DFT results

GGA-PBEsol gives KNbO3 crystallized in a perovskite lattice ((001) film at -3% biaxial strain, space group P4mm, pseudocubic axes a ≤ b, single domain at 0 K and fixed strain) (remark: the same calculation in r2SCAN+rVV10 missed its lab check; the cell is polar, so this may be a frozen ferroelectric's response) a permittivity between fields of ±1 MV/cm (normal to the film) of 12.0, a polarization induced by 1 MV/cm (normal to the film) of 0.98 μC/cm² and an energy density stored at 1 MV/cm (normal to the film) of 0.49 J/cm³.

LDA gives rutile TiO2 with 2 Ti replaced by Ge in a supercell of 8 formula units (one quasi-random cell, stress-free, space group Imm2, the ideal rutile cell's axes a ≤ b, single domain at 0 K and fixed strain) (remark: the same calculation in r2SCAN+rVV10 missed its lab check; functionals disagree on whether it's polar; undoped rutile TiO2 comes out much too soft) a permittivity between fields of ±1 MV/cm (along b) of 151, a polarization induced by 1 MV/cm (along b) of 13.26 μC/cm² and an energy density stored at 1 MV/cm (along b) of 5.15 J/cm³.

GGA-PBEsol gives a NaCl-type SrO–BaO superlattice with (110) orientation (1 and 1 cation planes in turn, stress-free, space group P4mm, pseudocubic axes a ≤ b, single domain at 0 K and fixed strain) (remark: not checked against measurements; functionals disagree on how polar it is; the cell is polar, so this may be a frozen ferroelectric's response) a permittivity between fields of ±1 MV/cm (normal to the layers) of 47.3, a polarization induced by 1 MV/cm (normal to the layers) of 4.10 μC/cm² and an energy density stored at 1 MV/cm (normal to the layers) of 2.04 J/cm³.

GGA-PBEsol predicts that defective BaTiO3 (perovskite, 8 f.u. cell, 1 Ba vacancy + 1 O vacancy) (lowest arrangement found, stress-free, space group Cm, pseudocubic axes a ≤ b ≤ c, single domain at 0 K and fixed strain) (remark: the same calculation in r2SCAN+rVV10 missed its lab check; seems to include a switch that may be irreversible; the cell is polar, so this may be a frozen ferroelectric's response) has a permittivity between fields of ±1 MV/cm (along b) of 213, a polarization induced by 1 MV/cm (along b, in the stiffer sense) of 13.19 μC/cm², an energy density stored at 1 MV/cm (along b, in the stiffer sense) of 3.66 J/cm³, a polarization induced by 1 MV/cm (along b, in the softer sense) of 24.35 μC/cm² and an energy density stored at 1 MV/cm (along b, in the softer sense) of 13.81 J/cm³.

LDA predicts that rutile TiO2 with 1 Ti replaced by Si in a supercell of 8 formula units ((001) film at +2% biaxial strain, space group C2, the ideal rutile cell's axes a ≤ b, single domain at 0 K and fixed strain) (remark: the same calculation in r2SCAN+rVV10 missed its lab check; functionals disagree on how polar it is; the cell is polar, so this may be a frozen ferroelectric's response; undoped rutile TiO2 comes out much too soft) has a permittivity between fields of ±1 MV/cm (normal to the film) of 140, a polarization induced by 1 MV/cm (normal to the film) of 12.34 μC/cm² and an energy density stored at 1 MV/cm (normal to the film) of 5.96 J/cm³.

LDA predicts that rutile TiO2 with 1 Si for Ti in 16 formula units (stress-free, space group Fmmm, the ideal rutile cell's axes a ≤ b, single domain at 0 K and fixed strain) (remark: the same calculation in r2SCAN+rVV10 missed its lab check; functionals disagree on whether it's polar; undoped rutile TiO2 comes out much too soft) has a permittivity between fields of ±1 MV/cm (along c) of 195, a polarization induced by 1 MV/cm (along c) of 17.16 μC/cm² and an energy density stored at 1 MV/cm (along c) of 7.49 J/cm³.

r²SCAN+rVV10 with PBEsol's Born charges and ε∞ gives Sc-doped rutile TiO2 with 2 Sc replacing Ti and 1 O vacancy per 8 formula units (lowest arrangement found, (110) film clamped to the lattice of RuO2, space group Imm2, the ideal rutile cell's axes a ≤ b, single domain at 0 K and fixed strain) (remark: this method missed its lab check; for one orientation of the dopants; undoped rutile TiO2 comes out much too soft) a permittivity between fields of ±1 MV/cm (normal to the film) of 17.8, a polarization induced by 1 MV/cm (normal to the film, in the stiffer sense) of 1.48 μC/cm² and an energy density stored at 1 MV/cm (normal to the film, in the stiffer sense) of 0.73 J/cm³.

GGA-PBEsol predicts that BaTiO3 crystallized in a perovskite lattice ((111) film clamped to the lattice of SrRuO3, space group R3m, pseudocubic axes a ≤ b ≤ c, single domain at 0 K and fixed strain) (remark: the same calculation in r2SCAN+rVV10 missed its lab check; the cell is polar, so this may be a frozen ferroelectric's response) has a permittivity between fields of ±1 MV/cm (normal to the film) of 64.0, a polarization induced by 1 MV/cm (normal to the film, in the stiffer sense) of 4.54 μC/cm² and an energy density stored at 1 MV/cm (normal to the film, in the stiffer sense) of 2.18 J/cm³.

r²SCAN+rVV10 with PBEsol's Born charges and ε∞ predicts that perovskite SrTiO3 with 3 Ba for Sr in 4 formula units (lowest arrangement found, (001) film clamped to the lattice of SrRuO3, space group P4mm, pseudocubic axes a ≤ b, single domain at 0 K and fixed strain) (remark: this method missed its lab check; for one orientation of the dopants; the cell is polar, so this may be a frozen ferroelectric's response; omits the quantum motion that keeps real SrTiO3 non-polar) has a permittivity between fields of ±1 MV/cm (normal to the film) of 26.2, a polarization induced by 1 MV/cm (normal to the film, in the stiffer sense) of 2.16 μC/cm² and an energy density stored at 1 MV/cm (normal to the film, in the stiffer sense) of 1.03 J/cm³.

LDA gives a (111) superlattice of perovskite SrTiO3 and LaScO3 (3 and 1 cation planes in turn, stress-free, space group P1, pseudocubic axes a ≤ b ≤ c, single domain at 0 K and fixed strain) (remark: the same calculation in r2SCAN+rVV10 missed its lab check; the cell is polar, so this may be a frozen ferroelectric's response; omits the quantum motion that keeps real SrTiO3 non-polar) a permittivity between fields of ±1 MV/cm (normal to the layers) of 79.6, a polarization induced by 1 MV/cm (normal to the layers, in the stiffer sense) of 6.62 μC/cm², an energy density stored at 1 MV/cm (normal to the layers, in the stiffer sense) of 3.26 J/cm³, a polarization induced by 1 MV/cm (normal to the layers, in the softer sense) of 7.31 μC/cm² and an energy density stored at 1 MV/cm (normal to the layers, in the softer sense) of 3.72 J/cm³.

GGA-PBEsol gives perovskite-type SrZrO3 in which barium replaces 6 of the strontium atoms in 8 formula units (one quasi-random cell, stress-free, space group P21/m, pseudocubic axes a ≤ b ≤ c, single domain at 0 K and fixed strain) (remark: not checked against measurements) a permittivity between fields of ±1 MV/cm (along b) of 55.8, a polarization induced by 1 MV/cm (along b) of 4.86 μC/cm² and an energy density stored at 1 MV/cm (along b) of 2.44 J/cm³.

LDA predicts that perovskite-type SrTiO3 in which barium replaces 1 of the strontium atoms in 4 formula units ((001) film at -2% biaxial strain, space group Cmm2, pseudocubic axes a ≤ b, single domain at 0 K and fixed strain) (remark: the same calculation in r2SCAN+rVV10 missed its lab check; for one orientation of the dopants; the cell is polar, so this may be a frozen ferroelectric's response; omits the quantum motion that keeps real SrTiO3 non-polar) has a permittivity between fields of ±1 MV/cm (normal to the film) of 63.9, a polarization induced by 1 MV/cm (normal to the film, in the stiffer sense) of 4.70 μC/cm² and an energy density stored at 1 MV/cm (normal to the film, in the stiffer sense) of 2.29 J/cm³.

r²SCAN+rVV10 with PBEsol's Born charges and ε∞ predicts that Bi-doped rutile TiO2 with 2 Bi replacing Ti and 1 O vacancy per 16 formula units (lowest arrangement found, stress-free, space group Cm, the ideal rutile cell's axes a ≤ b, single domain at 0 K and fixed strain) (remark: this method missed its lab check; the rutile cell can't hold a distortion that may lower it; seems to include a switch that may be irreversible; the cell is polar, so this may be a frozen ferroelectric's response; undoped rutile TiO2 comes out much too soft) has a permittivity between fields of ±1 MV/cm (along c) of 314, a polarization induced by 1 MV/cm (along c, in the stiffer sense) of 14.04 μC/cm², an energy density stored at 1 MV/cm (along c, in the stiffer sense) of 5.96 J/cm³, a polarization induced by 1 MV/cm (along c, in the softer sense) of 41.33 μC/cm² and an energy density stored at 1 MV/cm (along c, in the softer sense) of 11.40 J/cm³.

r²SCAN+rVV10 with PBEsol's Born charges and ε∞ predicts that RP-phase Sr5Ti4O13 ((001) film clamped to the lattice of SrRuO3, space group Ccc2, the ideal Ruddlesden-Popper cell's axes a ≤ b, single domain at 0 K and fixed strain) (remark: this method missed its lab check; functionals disagree on whether it's polar; the cell is polar, so this may be a frozen ferroelectric's response; its symmetry isn't settled) has a permittivity between fields of ±1 MV/cm (normal to the film) of 45.4, a polarization induced by 1 MV/cm (normal to the film) of 3.93 μC/cm² and an energy density stored at 1 MV/cm (normal to the film) of 1.95 J/cm³.

GGA-PBEsol gives (P, N) co-doped rutile TiO2 with 1 P replacing Ti and 1 N replacing O in 8 formula units (lowest arrangement found, stress-free, space group P1, the ideal rutile cell's axes a ≤ b, single domain at 0 K and fixed strain) (remark: the same calculation in r2SCAN+rVV10 missed its lab check; the cell is polar, so this may be a frozen ferroelectric's response; undoped rutile TiO2 comes out much too soft) a permittivity between fields of ±1 MV/cm (along b) of 89.1, a polarization induced by 1 MV/cm (along b, in the stiffer sense) of 7.24 μC/cm², an energy density stored at 1 MV/cm (along b, in the stiffer sense) of 3.53 J/cm³, a polarization induced by 1 MV/cm (along b, in the softer sense) of 8.37 μC/cm² and an energy density stored at 1 MV/cm (along b, in the softer sense) of 4.27 J/cm³.

GGA-PBEsol gives the rutile modification of TiO2 ((101) film clamped to the lattice of RhO2, space group P21/c, the ideal rutile cell's axes, single domain at 0 K and fixed strain) (remark: the same calculation in r2SCAN+rVV10 missed its lab check; undoped rutile TiO2 comes out much too soft) a permittivity between fields of ±1 MV/cm (normal to the film) of 321, a polarization induced by 1 MV/cm (normal to the film) of 28.33 μC/cm² and an energy density stored at 1 MV/cm (normal to the film) of 10.72 J/cm³.

GGA-PBEsol gives the rutile modification of TiO2 ((001) film at 0% biaxial strain, space group I212121, the ideal rutile cell's axes a ≤ b, single domain at 0 K and fixed strain) (remark: the same calculation in r2SCAN+rVV10 missed its lab check; its symmetry isn't settled; undoped rutile TiO2 comes out much too soft) a permittivity between fields of ±1 MV/cm (normal to the film) of 415, a polarization induced by 1 MV/cm (normal to the film) of 36.66 μC/cm² and an energy density stored at 1 MV/cm (normal to the film) of 11.60 J/cm³.

r²SCAN+rVV10 with PBEsol's Born charges and ε∞ predicts that perovskite-type BaZrO3 in which calcium replaces 2 of the barium atoms in 8 formula units (one quasi-random cell, stress-free, space group Pmm2, pseudocubic axes a ≤ b ≤ c, single domain at 0 K and fixed strain) (remark: not checked against measurements; the perovskite cell's tilts and polarity may come from its cation order; the cell is polar, so this may be a frozen ferroelectric's response) has a permittivity between fields of ±1 MV/cm (along a) of 53.2, a polarization induced by 1 MV/cm (along a) of 4.62 μC/cm² and an energy density stored at 1 MV/cm (along a) of 2.33 J/cm³.

GGA-PBEsol gives a perovskite BaTiO3 supercell of 8 formula units with 1 Ba removed and 2 H added interstitially (lowest arrangement found, stress-free, space group P1, pseudocubic axes a ≤ b ≤ c, single domain at 0 K and fixed strain) (remark: the same calculation in r2SCAN+rVV10 missed its lab check; the cell is polar, so this may be a frozen ferroelectric's response) a permittivity between fields of ±1 MV/cm (along a) of 84.6, a polarization induced by 1 MV/cm (along a, in the stiffer sense) of 6.52 μC/cm², an energy density stored at 1 MV/cm (along a, in the stiffer sense) of 2.96 J/cm³, a polarization induced by 1 MV/cm (along a, in the softer sense) of 8.29 μC/cm² and an energy density stored at 1 MV/cm (along a, in the softer sense) of 4.01 J/cm³.

r²SCAN+rVV10 with PBEsol's Born charges and ε∞ predicts that rutile TiO2 with 1 Ti replaced by Hf in a supercell of 8 formula units ((110) film at -2% biaxial strain, space group C2/m, the ideal rutile cell's axes a ≤ b, single domain at 0 K and fixed strain) (remark: this method missed its lab check; for one orientation of the dopants; seems to include a switch that may be irreversible; undoped rutile TiO2 comes out much too soft) has a permittivity between fields of ±1 MV/cm (normal to the film) of 244, a polarization induced by 1 MV/cm (normal to the film) of 21.49 μC/cm² and an energy density stored at 1 MV/cm (normal to the film) of 8.19 J/cm³.

r²SCAN+rVV10 with PBEsol's Born charges and ε∞ gives the 8-formula-unit anatase TiO2 cell containing 4 Sc_Ti and 2 oxygen vacancies (V_O) (lowest arrangement found, stress-free, space group C2/m, the ideal anatase cell's axes a ≤ b, single domain at 0 K and fixed strain) (remark: this method missed its lab check; the anatase cell is partly reconstructed) a permittivity between fields of ±1 MV/cm (along c) of 17.3, a polarization induced by 1 MV/cm (along c) of 1.45 μC/cm² and an energy density stored at 1 MV/cm (along c) of 0.73 J/cm³.

r²SCAN+rVV10 with PBEsol's Born charges and ε∞ predicts that (Al, Sb) co-doped anatase TiO2 (2 Al_Ti + 2 Sb_Ti in 8 f.u.) (lowest arrangement found, stress-free, space group C2/m, the ideal anatase cell's axes a ≤ b, single domain at 0 K and fixed strain) (remark: this method missed its lab check) has a permittivity between fields of ±1 MV/cm (along b) of 30.3, a polarization induced by 1 MV/cm (along b) of 2.59 μC/cm² and an energy density stored at 1 MV/cm (along b) of 1.28 J/cm³.

r²SCAN+rVV10 with PBEsol's Born charges and ε∞ gives CaTiO3 crystallized in a perovskite lattice ((111) film at -2% biaxial strain, space group P21/c, pseudocubic axes a ≤ b ≤ c, single domain at 0 K and fixed strain) (remark: this method missed its lab check; r2SCAN+rVV10 overestimates undoped CaTiO3's permittivity) a permittivity between fields of ±1 MV/cm (normal to the film) of 163, a polarization induced by 1 MV/cm (normal to the film) of 14.32 μC/cm² and an energy density stored at 1 MV/cm (normal to the film) of 6.45 J/cm³.

GGA-PBEsol gives perovskite CaTiO3 with 1 Ca for Ti and 1 O vacancy in 8 formula units (lowest arrangement found, stress-free, space group P1, pseudocubic axes a ≤ b ≤ c, single domain at 0 K and fixed strain) (remark: the same calculation in r2SCAN+rVV10 missed its lab check; the cell is polar, so this may be a frozen ferroelectric's response; r2SCAN+rVV10 overestimates undoped CaTiO3's permittivity) a permittivity between fields of ±1 MV/cm (along a) of 135, a polarization induced by 1 MV/cm (along a, in the stiffer sense) of 10.54 μC/cm², an energy density stored at 1 MV/cm (along a, in the stiffer sense) of 4.44 J/cm³, a polarization induced by 1 MV/cm (along a, in the softer sense) of 13.19 μC/cm² and an energy density stored at 1 MV/cm (along a, in the softer sense) of 5.79 J/cm³.

LDA predicts that Ruddlesden-Popper Ca2TiO4 ((001) film at +2% biaxial strain, space group P42/ncm, the ideal Ruddlesden-Popper cell's axes a ≤ b, single domain at 0 K and fixed strain) (remark: the same calculation in r2SCAN+rVV10 missed its lab check) has a permittivity between fields of ±1 MV/cm (normal to the film) of 17.3, a polarization induced by 1 MV/cm (normal to the film) of 1.44 μC/cm² and an energy density stored at 1 MV/cm (normal to the film) of 0.72 J/cm³.

GGA-PBEsol predicts that anatase TiO2 with 2 Sc for Ti and 1 Mo for Ti in 16 formula units (lowest arrangement found, stress-free, space group P-4m2, the ideal anatase cell's axes a ≤ b, single domain at 0 K and fixed strain) (remark: the same calculation in r2SCAN+rVV10 missed its lab check; the soft mode is very sensitive to the pseudopotentials) has a permittivity between fields of ±1 MV/cm (along b) of 73.3, a polarization induced by 1 MV/cm (along b) of 6.40 μC/cm² and an energy density stored at 1 MV/cm (along b) of 2.67 J/cm³.

GGA-PBEsol predicts that BaTiO3 crystallized in a perovskite lattice ((111) film at 0% biaxial strain, space group Cm, pseudocubic axes a ≤ b ≤ c, single domain at 0 K and fixed strain) (remark: the same calculation in r2SCAN+rVV10 missed its lab check; functionals give different space groups; the cell is polar, so this may be a frozen ferroelectric's response) has a permittivity between fields of ±1 MV/cm (normal to the film) of 73.4, a polarization induced by 1 MV/cm (normal to the film, in the stiffer sense) of 5.71 μC/cm² and an energy density stored at 1 MV/cm (normal to the film, in the stiffer sense) of 2.85 J/cm³.

GGA-PBEsol predicts that perovskite GdScO3 ((001) film at +1% biaxial strain, space group P21/m, pseudocubic axes a ≤ b, single domain at 0 K and fixed strain) (remark: not checked against measurements) has a permittivity between fields of ±1 MV/cm (normal to the film) of 23.3, a polarization induced by 1 MV/cm (normal to the film) of 1.97 μC/cm² and an energy density stored at 1 MV/cm (normal to the film) of 0.98 J/cm³.

r²SCAN+rVV10 with PBEsol's Born charges and ε∞ gives a rutile cell of 8 TiO2 formula units with 1 Ti replaced with Al and 1 H inserted interstitially (lowest arrangement found, (001) film at +2% biaxial strain, space group P1, the ideal rutile cell's axes a ≤ b, single domain at 0 K and fixed strain) (remark: this method missed its lab check; undoped rutile TiO2 comes out much too soft) a permittivity between fields of ±1 MV/cm (normal to the film) of 134, a polarization induced by 1 MV/cm (normal to the film, in the stiffer sense) of 11.12 μC/cm² and an energy density stored at 1 MV/cm (normal to the film, in the stiffer sense) of 5.22 J/cm³.

GGA-PBEsol gives rutile TiO2 ((111) film strained 50% of the way to the lattice of MoO2, space group C2/c, the ideal rutile cell's axes a ≤ b, single domain at 0 K and fixed strain) (remark: the same calculation in r2SCAN+rVV10 missed its lab check; undoped rutile TiO2 comes out much too soft) a permittivity between fields of ±1 MV/cm (normal to the film) of 207, a polarization induced by 1 MV/cm (normal to the film) of 18.21 μC/cm² and an energy density stored at 1 MV/cm (normal to the film) of 8.58 J/cm³.

r²SCAN+rVV10 with PBEsol's Born charges and ε∞ gives perovskite-type SrTiO3 in which hafnium replaces 7 of the titanium atoms in 8 formula units (one quasi-random cell, stress-free, space group P-1, pseudocubic axes a ≤ b ≤ c, single domain at 0 K and fixed strain) (remark: not checked against measurements; omits the quantum motion that keeps real SrTiO3 non-polar) a permittivity between fields of ±1 MV/cm (along b) of 42.8, a polarization induced by 1 MV/cm (along b) of 3.70 μC/cm² and an energy density stored at 1 MV/cm (along b) of 1.83 J/cm³.

LDA predicts that anatase TiO2 with 1 La for Ti and 1 Cl for O in 8 formula units (lowest arrangement found, stress-free, space group Cm, the ideal anatase cell's axes a ≤ b, single domain at 0 K and fixed strain) (remark: the same calculation in r2SCAN+rVV10 missed its lab check; the anatase cell is partly reconstructed; its symmetry isn't settled) has a permittivity between fields of ±1 MV/cm (along a) of 37.2, a polarization induced by 1 MV/cm (along a) of 3.21 μC/cm² and an energy density stored at 1 MV/cm (along a) of 1.59 J/cm³.